At the PET-OMat-S (machine-learned potential) level, CsNaGe2H6 (Pm) (remark: without LO-TO splitting) shows a top zone-centre optical mode of 1762 cm^-1.